Sr2Zn3Al5 [P-4m2, no. 115] | PBEsol+D3(BJ) (remark: doubtful) | DOS near E_F (about ±0.2 eV): 0.352 states/eV per atom
Cu5Al7 [Amm2, no. 38] | DFT-PBEsol | mean atomic volume: 13.7 Å³ per atom
PbSn2Mg2Te5 [I4mm, no. 107] | DFT-HSE06 | a: 4.440 Å | cell parameter along the c axis: 30.89 Å | calculated density: 6.170 g cm⁻³ | mean distance to the closest neighbouring atom: 2.996 Å | minimum distance from Pb to its nearest neighbors: 3.141 Å | longest Pb bond length in the first coordination shell: 3.234 Å
Na2MoF6 [P-31m], +1.5% biaxial strain in the (10-10) plane | DFT-r2SCAN | cell parameter along the c axis: 4.750 Å | calculated density: 3.513 g cm⁻³ | mean distance to the closest neighbouring atom: 2.036 Å | minimum distance from Na to its nearest neighbors: 2.260 Å | longest Na bond length in the first coordination shell: 2.288 Å | (10-10) out-of-plane strain: -1.833 %